the reaction Ru(dmbd)(CO)3* → Ru(CH3C(CH)C(CH2)CH3)(CO)3* + H* on Ru(0001) precovered with 3.8 CO per nm², 1.59 nm² cell, dmbd: 2,3-dimethylbutadiene / harmonic transition-state theory on RPBE//rev-vdW-DF2 (remark: a ligand is bound by another atom than usual; an adsorbed state may be short-lived; may be too fast, as any rise to the separated fragments isn't counted) / log10 of the rate constant of the forward reaction in s⁻¹ at 200 °C: 9.9 / log10 of the rate constant of the forward reaction in s⁻¹ at 300 °C: 10.5 / log10 of the rate constant of the forward reaction in s⁻¹ at 400 °C: 10.9
reaction MoCp(CO)2(NO)* → Mo(cyclo[CCHCHCHCH])(CO)2(NO)* + H* on Mo(110) precovered with 9.1 CO per nm², simulation cell of 1.75 nm² in the surface plane / harmonic transition-state theory on r2SCAN+rVV10//rev-vdW-DF2 (remark: the same calculation in rev-vdW-DF2 missed its lab check on clean surfaces' barriers; an adsorbed state may be short-lived; the barrier may be too high, as the path starts above the reactants' lowest state; the layer rearranges into a higher form than its reference, and a lower one may exist; may be too fast, as any rise to the separated fragments isn't counted) / log10 of the rate constant of the forward reaction in s⁻¹ at 200 °C: -14.8 / log10 of the rate constant of the forward reaction in s⁻¹ at 300 °C: -10.0 / log10 of the rate constant of the forward reaction in s⁻¹ at 400 °C: -6.7
dissociation of adsorbed CHC(O)CC(O)O into adsorbed CC(O)CC(O)O and H on Ir(100) / harmonic transition-state theory on r2SCAN+rVV10//rev-vdW-DF2 (remark: the same calculation in rev-vdW-DF2 missed its lab check on barriers) / log10 of the rate constant of the forward reaction in s⁻¹ at 200 °C: 4.5 / log10 of the rate constant of the forward reaction in s⁻¹ at 300 °C: 6.1 / log10 of the rate constant of the forward reaction in s⁻¹ at 400 °C: 7.2 / lg(k_rev/s⁻¹) at 300 °C, site-normalised, unit coverages: 6.1
decomposition of surface-bound NH3 to surface-bound NH2 and H on Rh(211) with 2.8 coadsorbed CH2CHCH2 per nm², simulation cell of 1.07 nm² in the surface plane / harmonic transition-state theory on optB88-vdW//rev-vdW-DF2 (remark: the same calculation in rev-vdW-DF2 missed its lab check on clean surfaces' barriers) / log10 of the rate constant of the forward reaction in s⁻¹ at 200 °C: 1.2 / log10 of the rate constant of the forward reaction in s⁻¹ at 300 °C: 3.3 / log10 of the rate constant of the forward reaction in s⁻¹ at 400 °C: 4.7 / lg(k_rev/s⁻¹) at 300 °C, site-normalised, unit coverages: 2.6 / log10 of the reactive sticking coefficient at 300 °C, neglecting site blocking by the layer: -5.3